## Pt3Al2 in I4/mmm
r2SCAN results
volume-normalised absorption cross-section of a small spherical particle in water over 400–700 nm: 25 μm²/μm³
volume-normalised absorption cross-section of a small spherical particle in water over 700–1350 nm: 4.6 μm²/μm³

## LaMg2PtGe in I4mm
r2SCAN results
volume-normalised absorption cross-section of a small spherical particle in water over 400–700 nm: 17 μm²/μm³
volume-normalised absorption cross-section of a small spherical particle in water over 700–1350 nm: 4.8 μm²/μm³

## LaYAg in I4mm
r2SCAN results
volume-normalised absorption cross-section of a small spherical particle in water over 400–700 nm: 21 μm²/μm³
volume-normalised absorption cross-section of a small spherical particle in water over 700–1350 nm: 5.5 μm²/μm³

## MgZr4S8 in C2/m
r2SCAN results
volume-normalised absorption cross-section of a small spherical particle in water over 400–700 nm: 8.2 μm²/μm³
volume-normalised absorption cross-section of a small spherical particle in water over 700–1350 nm: 13 μm²/μm³

## Ca3Ga8 in Immm
r2SCAN results
volume-normalised absorption cross-section of a small spherical particle in water over 400–700 nm: 13 μm²/μm³
volume-normalised absorption cross-section of a small spherical particle in water over 700–1350 nm: 6.1 μm²/μm³

## BaInGa in P-6m2
r2SCAN results
volume-normalised absorption cross-section of a small spherical particle in water over 400–700 nm: 15 μm²/μm³
volume-normalised absorption cross-section of a small spherical particle in water over 700–1350 nm: 5.8 μm²/μm³

## Sc2GeN in R-3m
r2SCAN results
volume-normalised absorption cross-section of a small spherical particle in water over 400–700 nm: 17 μm²/μm³
volume-normalised absorption cross-section of a small spherical particle in water over 700–1350 nm: 5.8 μm²/μm³

## Sc3Pd12In in P4/mmm
r2SCAN results
volume-normalised absorption cross-section of a small spherical particle in water over 400–700 nm: 10 μm²/μm³
volume-normalised absorption cross-section of a small spherical particle in water over 700–1350 nm: 5.8 μm²/μm³

## MnCoRhAl in F-43m
r2SCAN results
volume-normalised absorption cross-section of a small spherical particle in water over 400–700 nm: 12 μm²/μm³
volume-normalised absorption cross-section of a small spherical particle in water over 700–1350 nm: 4.8 μm²/μm³

## ScZrSeS in R3m
r2SCAN results
volume-normalised absorption cross-section of a small spherical particle in water over 400–700 nm: 31 μm²/μm³
volume-normalised absorption cross-section of a small spherical particle in water over 700–1350 nm: 6.6 μm²/μm³

## Pt3GaB in R32
r2SCAN results
volume-normalised absorption cross-section of a small spherical particle in water over 400–700 nm: 17 μm²/μm³
volume-normalised absorption cross-section of a small spherical particle in water over 700–1350 nm: 4.3 μm²/μm³

## LaPtP in P-6m2
r2SCAN results
volume-normalised absorption cross-section of a small spherical particle in water over 400–700 nm: 13 μm²/μm³
volume-normalised absorption cross-section of a small spherical particle in water over 700–1350 nm: 3.1 μm²/μm³

## Ni2ZnAs in P21/c
r2SCAN results
volume-normalised absorption cross-section of a small spherical particle in water over 400–700 nm: 15 μm²/μm³
volume-normalised absorption cross-section of a small spherical particle in water over 700–1350 nm: 5.2 μm²/μm³

## ScPd6Ge in Amm2
r2SCAN results
volume-normalised absorption cross-section of a small spherical particle in water over 400–700 nm: 16 μm²/μm³
volume-normalised absorption cross-section of a small spherical particle in water over 700–1350 nm: 4.3 μm²/μm³

## Hf2RuGa3 in P63/mmc
r2SCAN results
volume-normalised absorption cross-section of a small spherical particle in water over 400–700 nm: 12 μm²/μm³
volume-normalised absorption cross-section of a small spherical particle in water over 700–1350 nm: 4.1 μm²/μm³

## Mg2RuGe in P63/mmc
r2SCAN results
volume-normalised absorption cross-section of a small spherical particle in water over 400–700 nm: 22 μm²/μm³
volume-normalised absorption cross-section of a small spherical particle in water over 700–1350 nm: 7.0 μm²/μm³